CuMn2O4 (I41/amd, #141) / r²SCAN+U / site moments (Cu) -0.45 μB / site moments (Mn) 3.33 μB / site moments (O) -0.06 μB